Calculated properties

Within rigid-ion Morse (force field), copper aluminum tin oxide (CuAlSn$_2$O$_6$) (R3) (at 8 GPa) is found to have an atomic volume of 9.9 Å³ per atom.